The beryllium–magnesium complex (Be(Si)–Mg(Si)) in 4H-SiC in P63mc (4H polytype, charge -1, spin 1/2, on the hexagonal site of Si and the hexagonal site of Si, about C1 symmetry, nucleus: C with 1 Be at 1.78 Å, 2 Si at 1.86 Å and 1 Mg at 2.19 Å, 3.6 Å from the atom with the most spin) was studied in HSE06 (remark: may be spin-contaminated), where its smallest-magnitude principal component of the carbon-13 HFC tensor equals -14.5 MHz, its intermediate-magnitude principal value of the ¹³C hyperfine tensor equals -19.1 MHz, its largest-magnitude principal value of the ¹³C hyperfine tensor equals 61.1 MHz and its core polarisation term of the ¹³C isotropic HFCC equals -28.8 MHz.

Within HSE06, the beryllium–magnesium complex (Be(C)–Mg(C)) in diamond (C) (charge 0, spin 1, about C3v symmetry, nucleus: C with 4 C at 1.51 to 1.55 Å, 1.51 Å from the atom with the most spin, mean of 6 alike) is found to have a smallest-magnitude principal component of the carbon-13 HFC tensor of -2.29 MHz, an intermediate-magnitude principal value of the ¹³C hyperfine tensor of -6.16 MHz, a largest-magnitude principal value of the ¹³C hyperfine tensor of -6.95 MHz and a core polarisation term of the ¹³C isotropic HFCC of -0.31 MHz.